Relaxed structures from a DFT study of the reaction N-AlH2(NMe3)* + NH3 → N-AlH(NH2)(NMe3)* + H2 (co-reactant's ligand exchange; following N-H* + AlH3(NMe3) → N-AlH2(NMe3)* + H2; the grafted Al is bonded to one N and two NH2 of the surface) on AlN(10-10), with one NH2 on each top Al and one H on each top N

They can include metastable forms, forms that only their symmetry keeps from distorting, and reference structures, such as a clean host or a free molecule. Many lattices were held, and may come from another functional. Learned potentials proposed many of the starting structures, and made any amorphous part.

A slab (49 Al, 3 C, 47 H and 62 N atoms), relaxed in r2SCAN+rVV10 with the first 72 atoms held:
161
Lattice="10.556 0 0 -4.6852 8.7729 0 0 0 32.5" pbc="T T F"
H 1.182 0.505 6
H 3.92 1.971 6
H 6.657 3.428 6
H -1.161 4.895 6
H 1.577 6.352 6
H 4.315 7.818 6
H 2.739 0.37 6.476
H 5.476 1.83 6.475
H 8.215 3.294 6.476
H 0.396 4.754 6.476
H 3.135 6.218 6.476
H 5.872 7.679 6.476
N 1.778 0.233 6.77
N 4.515 1.695 6.77
N 7.253 3.156 6.77
N -0.566 4.62 6.77
N 2.173 6.081 6.771
N 4.91 7.544 6.77
H 8.093 1.277 7.665
H 0.274 2.738 7.665
H 3.012 4.201 7.665
H 5.75 5.662 7.665
H -2.068 7.125 7.665
H 0.67 8.586 7.665
Al 1.391 0.721 8.49
Al 4.128 2.183 8.49
Al 6.866 3.645 8.49
Al -0.952 5.107 8.49
Al 1.786 6.569 8.49
Al 4.524 8.031 8.49
N 8.298 0.921 8.608
N 0.48 2.384 8.607
N 3.218 3.846 8.607
N 5.956 5.308 8.607
N -1.863 6.77 8.607
N 0.875 8.232 8.607
N 3.023 0.95 9.423
N 5.761 2.412 9.423
N -2.057 3.875 9.423
N 0.681 5.337 9.423
N 3.418 6.799 9.423
N -4.4 8.261 9.423
Al 6.633 0.752 9.457
Al 9.371 2.214 9.457
Al 1.553 3.676 9.457
Al 4.29 5.138 9.457
Al 7.028 6.6 9.457
Al -0.79 8.062 9.457
Al 0.003 0.001 11.213
N 6.924 0.212 11.232
Al 2.741 1.463 11.213
N -0.894 1.674 11.232
Al 5.479 2.925 11.213
N 1.844 3.136 11.232
Al -2.339 4.387 11.213
N 4.581 4.598 11.232
Al 0.398 5.849 11.213
N -3.237 6.06 11.232
Al 3.136 7.311 11.213
N -0.499 7.522 11.232
Al 5.278 0.001 12.131
N 1.648 0.214 12.116
Al 8.016 1.463 12.131
N 4.386 1.676 12.116
Al 0.198 2.925 12.131
N 7.124 3.138 12.116
Al 2.936 4.387 12.131
N -0.694 4.6 12.116
Al 5.673 5.849 12.131
N 2.043 6.062 12.116
Al -2.145 7.311 12.131
N 4.781 7.524 12.116
Al 1.369 0.731 13.905
N 8.295 0.944 13.916
Al 4.109 2.194 13.903
N 0.476 2.406 13.919
Al 6.847 3.658 13.906
N 3.214 3.868 13.918
Al -0.97 5.12 13.909
N 5.951 5.33 13.919
Al 1.764 6.579 13.908
N -1.867 6.791 13.918
Al 4.499 8.04 13.906
N 0.871 8.253 13.919
Al 6.653 0.73 14.812
N 3.02 0.94 14.797
Al -1.172 2.196 14.817
N 5.756 2.405 14.801
Al 1.567 3.66 14.818
N -2.063 3.871 14.807
Al 4.302 5.121 14.816
N 0.674 5.333 14.812
Al -3.511 6.58 14.819
N 3.407 6.792 14.811
Al -0.774 8.034 14.819
N 6.146 8.251 14.798
Al 10.535 0.027 16.567
N 6.931 0.21 16.599
Al 2.726 1.491 16.567
N 9.651 1.678 16.603
Al 5.462 2.953 16.572
N 1.848 3.148 16.603
Al -2.345 4.411 16.585
N 4.582 4.609 16.604
Al 0.418 5.86 16.608
N -3.225 6.066 16.611
Al 3.097 7.3 16.601
N -0.493 7.513 16.611
N 1.65 0.197 17.391
N 4.399 1.652 17.417
N 7.125 3.127 17.424
N -0.681 4.567 17.433
N 4.784 7.509 17.417
Al 8.021 1.454 17.538
Al 0.22 2.886 17.534
Al 2.94 4.391 17.53
Al 5.692 5.836 17.523
N 2.037 6.06 17.528
Al -2.136 7.317 17.538
Al 0.607 8.769 17.482
H 1.439 0.589 18.322
H 4.166 2.026 18.351
H 6.913 3.476 18.369
H -0.776 4.851 18.416
H 4.635 7.757 18.399
N 0.552 2.361 19.237
N 3.347 3.8 19.224
N 8.225 1.147 19.321
N 5.992 5.357 19.269
N -1.877 7.097 19.331
N 0.839 8.219 19.265
Al 1.815 6.557 19.356
H 4.292 4.044 19.515
H 6.917 5.614 19.604
H -0.129 8.02 19.574
H 8.316 0.219 19.723
H 1.443 2.381 19.713
H -0.189 1.954 19.796
H -1.287 6.394 19.774
H 5.892 0.188 19.874
H 7.589 1.646 19.935
H 2.736 4.008 20.006
H 5.327 5.7 19.957
H 3.241 6.927 20.036
H -2.583 7.409 19.985
H 0.609 4.432 20.088
N 0.644 5.442 20.221
H 3.887 1.997 21.06
H 5.85 3.429 21.139
H 0.433 5.625 21.196
H 4.007 0.309 21.598
N 5.803 1.391 21.647
C 4.355 1.328 21.788
H 7.367 2.783 21.786
C 6.278 2.748 21.88
H 1.428 8.209 22.331
H 7.537 0.488 22.397
C 6.454 0.453 22.546
H 4.026 1.622 22.802
H 6.012 3.111 22.891
H 6.239 0.673 23.609

A slab (49 Al, 3 C, 47 H and 62 N atoms), relaxed in r2SCAN+rVV10 with the first 72 atoms held:
161
Lattice="10.556 0 0 -4.6852 8.7729 0 0 0 32.5" pbc="T T F"
H 1.182 0.505 6
H 3.92 1.971 6
H 6.657 3.428 6
H -1.161 4.895 6
H 1.577 6.352 6
H 4.315 7.818 6
H 2.739 0.37 6.476
H 5.477 1.83 6.475
H 8.215 3.294 6.476
H 0.396 4.754 6.476
H 3.135 6.218 6.476
H 5.872 7.679 6.476
N 1.778 0.233 6.77
N 4.515 1.695 6.77
N 7.253 3.157 6.771
N -0.566 4.62 6.77
N 2.173 6.081 6.771
N 4.91 7.544 6.77
H 8.093 1.277 7.665
H 0.274 2.738 7.665
H 3.012 4.201 7.665
H 5.75 5.662 7.665
H -2.068 7.125 7.665
H 0.67 8.586 7.665
Al 1.391 0.721 8.49
Al 4.128 2.183 8.49
Al 6.866 3.645 8.49
Al -0.952 5.107 8.49
Al 1.786 6.569 8.49
Al 4.524 8.032 8.49
N 8.298 0.921 8.608
N 0.48 2.384 8.607
N 3.218 3.846 8.607
N 5.956 5.308 8.607
N -1.863 6.77 8.607
N 0.875 8.232 8.607
N 3.023 0.95 9.423
N 5.761 2.412 9.423
N -2.057 3.875 9.423
N 0.681 5.337 9.423
N 3.419 6.799 9.423
N -4.4 8.261 9.423
Al 6.633 0.752 9.457
Al 9.371 2.214 9.457
Al 1.553 3.676 9.457
Al 4.291 5.138 9.457
Al 7.028 6.6 9.457
Al -0.79 8.063 9.457
Al 0.003 0.001 11.213
N 6.924 0.212 11.232
Al 2.741 1.463 11.213
N -0.894 1.674 11.232
Al 5.479 2.925 11.213
N 1.844 3.136 11.232
Al -2.339 4.387 11.213
N 4.581 4.598 11.232
Al 0.398 5.849 11.213
N -3.237 6.06 11.232
Al 3.136 7.311 11.213
N -0.499 7.523 11.232
Al 5.278 0.001 12.131
N 1.648 0.214 12.116
Al 8.016 1.463 12.131
N 4.386 1.676 12.116
Al 0.198 2.925 12.131
N 7.124 3.138 12.116
Al 2.936 4.387 12.131
N -0.694 4.6 12.116
Al 5.673 5.849 12.131
N 2.043 6.062 12.116
Al -2.145 7.311 12.131
N 4.781 7.524 12.116
Al 1.369 0.731 13.904
N 8.295 0.944 13.917
Al 4.109 2.193 13.902
N 0.476 2.407 13.919
Al 6.848 3.657 13.906
N 3.216 3.867 13.917
Al -0.97 5.121 13.908
N 5.952 5.33 13.92
Al 1.765 6.579 13.908
N -1.867 6.792 13.917
Al 4.499 8.04 13.907
N 0.873 8.254 13.92
Al 6.655 0.728 14.818
N 3.019 0.939 14.796
Al -1.172 2.197 14.816
N 5.757 2.402 14.8
Al 1.568 3.661 14.816
N -2.062 3.871 14.805
Al 4.304 5.12 14.817
N 0.674 5.333 14.811
Al -3.511 6.581 14.82
N 3.408 6.792 14.811
Al -0.774 8.035 14.817
N 6.145 8.252 14.799
Al 10.532 0.024 16.57
N 6.934 0.206 16.611
Al 2.724 1.493 16.564
N 9.649 1.676 16.604
Al 5.463 2.951 16.57
N 1.848 3.15 16.6
Al -2.345 4.416 16.582
N 4.585 4.607 16.604
Al 0.421 5.857 16.607
N -3.221 6.071 16.61
Al 3.101 7.294 16.603
N -0.488 7.51 16.607
N 1.648 0.198 17.387
N 4.398 1.647 17.413
N 7.126 3.132 17.412
N -0.682 4.567 17.433
N 4.786 7.502 17.421
Al 8.013 1.461 17.536
Al 0.217 2.886 17.529
Al 2.946 4.387 17.532
Al 5.698 5.831 17.528
N 2.039 6.053 17.527
Al -2.128 7.32 17.537
Al 0.601 8.762 17.485
H 1.464 0.567 18.329
H 4.166 2.02 18.347
H 6.9 3.477 18.357
H -0.781 4.857 18.414
H 4.634 7.746 18.404
N 0.587 2.427 19.248
N 3.354 3.79 19.222
N 8.08 1.173 19.339
N 6.028 5.335 19.261
N -1.848 7.136 19.325
N 0.941 8.261 19.271
Al 1.837 6.547 19.356
H 4.31 3.972 19.519
H 1.555 2.417 19.551
H 6.946 5.611 19.6
H 6.228 0.214 19.68
H 8.507 0.376 19.799
H 0.059 1.772 19.813
H -1.215 6.474 19.771
H 0.037 8.208 19.75
H 8.283 1.984 19.914
H 2.757 3.987 20.017
H 5.354 5.612 19.968
H 3.277 6.902 20.008
H -2.574 7.41 19.976
H 0.603 4.453 20.099
N 0.651 5.464 20.234
H 0.466 5.648 21.215
H 2.216 0.293 21.592
H 6.513 7.238 21.674
N 0.134 0.496 21.784
H 4.78 7.567 21.832
H 1.637 1.949 21.85
C 1.486 0.904 22.131
H -0.695 2.395 22.083
H 8.708 1.047 22.183
C 5.774 7.883 22.158
C 9.722 1.367 22.433
H 1.686 0.806 23.216
H 5.853 7.727 23.251
H 9.824 1.358 23.534

A slab (49 Al, 3 C, 47 H and 62 N atoms), relaxed in r2SCAN+rVV10 with the first 72 atoms held:
161
Lattice="10.556 0 0 -4.6852 8.7729 0 0 0 32.5" pbc="T T F"
H 1.182 0.505 6
H 3.92 1.971 6
H 6.657 3.428 6
H -1.161 4.895 6
H 1.577 6.352 6
H 4.315 7.818 6
H 2.739 0.37 6.476
H 5.476 1.83 6.475
H 8.215 3.294 6.476
H 0.396 4.754 6.476
H 3.135 6.218 6.476
H 5.872 7.679 6.476
N 1.778 0.233 6.77
N 4.515 1.695 6.77
N 7.253 3.156 6.77
N -0.566 4.62 6.77
N 2.173 6.081 6.771
N 4.91 7.544 6.77
H 8.093 1.277 7.665
H 0.274 2.738 7.665
H 3.012 4.201 7.665
H 5.75 5.662 7.665
H -2.068 7.125 7.665
H 0.67 8.586 7.665
Al 1.391 0.721 8.49
Al 4.128 2.183 8.49
Al 6.866 3.645 8.49
Al -0.952 5.107 8.49
Al 1.786 6.569 8.49
Al 4.524 8.031 8.49
N 8.298 0.921 8.608
N 0.48 2.384 8.607
N 3.218 3.846 8.607
N 5.956 5.308 8.607
N -1.863 6.77 8.607
N 0.875 8.232 8.607
N 3.023 0.95 9.423
N 5.761 2.412 9.423
N -2.057 3.875 9.423
N 0.681 5.337 9.423
N 3.418 6.799 9.423
N -4.4 8.261 9.423
Al 6.633 0.752 9.457
Al 9.371 2.214 9.457
Al 1.553 3.676 9.457
Al 4.29 5.138 9.457
Al 7.028 6.6 9.457
Al -0.79 8.062 9.457
Al 0.003 0.001 11.213
N 6.924 0.212 11.232
Al 2.741 1.463 11.213
N -0.894 1.674 11.232
Al 5.479 2.925 11.213
N 1.844 3.136 11.232
Al -2.339 4.387 11.213
N 4.581 4.598 11.232
Al 0.398 5.849 11.213
N -3.237 6.06 11.232
Al 3.136 7.311 11.213
N -0.499 7.522 11.232
Al 5.278 0.001 12.131
N 1.648 0.214 12.116
Al 8.016 1.463 12.131
N 4.386 1.676 12.116
Al 0.198 2.925 12.131
N 7.124 3.138 12.116
Al 2.936 4.387 12.131
N -0.694 4.6 12.116
Al 5.673 5.849 12.131
N 2.043 6.062 12.116
Al -2.145 7.311 12.131
N 4.781 7.524 12.116
Al 1.371 0.732 13.907
N 8.294 0.945 13.918
Al 4.109 2.194 13.906
N 0.475 2.404 13.919
Al 6.847 3.655 13.909
N 3.214 3.866 13.917
Al -0.973 5.119 13.907
N 5.953 5.328 13.917
Al 1.765 6.579 13.906
N -1.869 6.792 13.915
Al 4.503 8.044 13.906
N 0.872 8.255 13.919
Al 6.652 0.73 14.82
N 3.02 0.943 14.809
Al -1.172 2.193 14.82
N 5.753 2.402 14.81
Al 1.564 3.657 14.81
N -2.062 3.868 14.809
Al 4.306 5.121 14.81
N 0.67 5.329 14.802
Al -3.512 6.58 14.818
N 3.413 6.794 14.797
Al -0.776 8.038 14.814
N -4.406 8.255 14.806
Al 10.536 0.02 16.58
N 6.932 0.219 16.609
Al 2.732 1.479 16.585
N 9.656 1.674 16.611
Al 5.47 2.939 16.588
N 1.849 3.132 16.599
Al -2.346 4.417 16.586
N 4.584 4.591 16.597
Al 0.414 5.879 16.591
N -3.232 6.067 16.603
Al 3.098 7.312 16.584
N -0.508 7.52 16.596
N 1.646 0.201 17.432
N 7.135 3.132 17.432
N -0.675 4.584 17.427
N 4.784 7.497 17.407
Al 8.017 1.457 17.549
N 4.406 1.631 17.457
Al 0.211 2.901 17.523
Al 2.919 4.425 17.452
Al 5.689 5.823 17.527
N 2.034 6.073 17.454
Al -2.136 7.302 17.539
Al 0.618 8.707 17.518
H 1.496 0.569 18.38
H 4.233 1.951 18.415
H 6.903 3.484 18.373
H -0.782 4.855 18.411
H 4.601 7.716 18.392
N 1.022 8.117 19.245
N 8.108 1.112 19.339
N 0.501 2.42 19.276
N 2.989 4.302 19.305
N 5.964 5.305 19.263
N -1.92 6.934 19.297
Al 2.014 6.31 19.391
H 6.368 0.037 19.615
H -0.169 1.723 19.594
H 6.883 5.619 19.582
H 2.432 3.547 19.701
H 3.908 4.274 19.738
H -1.178 6.378 19.708
H 8.353 0.239 19.796
H 0.394 3.2 19.922
H 5.3 5.668 19.942
H 3.413 6.978 19.925
H 0.218 8.122 19.878
H 8.231 1.872 19.997
H -2.3 7.53 20.02
N 0.718 5.598 20.508
H 3.033 1.494 20.596
H 4.79 1.812 20.646
H 0.999 4.832 21.11
H 0.227 6.258 21.103
C 3.919 1.515 21.24
N 4.144 0.198 21.812
H 6.218 0.446 21.957
H 3.761 2.292 22.013
H -2.59 8.581 22.012
C 5.371 0.174 22.592
C -1.678 8.558 22.615
H -1.528 7.538 22.978
H 0.86 7.94 22.979
H 5.338 0.876 23.447
H 2.849 0.445 23.49
